DFT results

(110) CdN4H12B6O10 surface (Fdd2, orthorhombic), H (out of NH4B2O2) termination above half a plane of O, B, NH3B2O2 (out of NH4B2O2) and H2O2, from the bulk band edges
functional: HSE06
CBM depth below vacuum: 1.72 eV

(100) V4Ba3O13 surface (C2/c, monoclinic), Ba termination above 2 O, from the bulk band edges
functional: r2SCAN
CBM depth below vacuum: 2.50 eV

TlTaS3 (Pnma), (101) surface, ending in S over Tl, from the bulk band edges
functional: HSE06
CBM depth below vacuum: 4.87 eV

(010) WZn2O4 surface (C2/c, monoclinic), 2 O termination above 2 Zn, from the bulk band edges
functional: HSE06
CBM depth below vacuum: 4.03 eV

β-MoSi2 (P6222), (10-10) surface, ending in 2 Si over Si, from the bulk band edges
functional: HSE06
CBM depth below vacuum: 3.91 eV

(110) Y15GdO24 surface (C2, monoclinic), Y3O6 termination above Y, from the bulk band edges
functional: HSE06
CBM depth below vacuum: 0.19 eV

(100) V2Gd5O12 surface (C2, monoclinic), 2 Gd termination above 4 O, from the bulk band edges
functional: r2SCAN+U
CBM depth below vacuum: 1.70 eV

(010) Ti2Mg2BaO7 surface (Imm2, orthorhombic), TiO2 termination above O, from the bulk band edges
functional: r2SCAN
CBM depth below vacuum: 3.18 eV

(0001) MnCaTeO6 surface (P312, trigonal), half a plane of Ca termination above 3 O, from the bulk band edges
functional: r2SCAN+U
CBM depth below vacuum: 2.32 eV

Ga2GeS (I-42d), (101) surface, ending in half a plane of Ga over S, Ga and S, from the bulk band edges
functional: HSE06
CBM depth below vacuum: 3.57 eV

(10-110) PbSb2Te4 surface (R-3m, rhombohedral), Te termination above Sb, from the bulk band edges
functional: HSE06
CBM depth below vacuum: 3.96 eV

(110) CuCa2F8 surface (C2/m, monoclinic), F termination above F and Cu, from the bulk band edges
functional: HSE06
remark: The electron affinity lies outside the usual range, so it may be wrong
CBM depth below vacuum: 8.91 eV

(10-1) B-type Er2SiO5 surface, O termination above O and Er, from the bulk band edges
functional: r2SCAN
remark: 4f levels left out
CBM depth below vacuum: 2.11 eV

(0001) WSeS surface (P-6m2, hexagonal), Se termination above W, from the bulk band edges
functional: r2SCAN+rVV10
CBM depth below vacuum: 4.30 eV

(10-11) W2Cs3Cl9 surface (P6_3/mmc, hexagonal), Cl termination above Cs, from the bulk band edges
functional: r2SCAN+U+rVV10
CBM depth below vacuum: 1.71 eV

(010) K3NpO4(OH)2·2H2O surface (P2_1/c, monoclinic), H termination above KO, from the bulk band edges
functional: r2SCAN
CBM depth below vacuum: 3.30 eV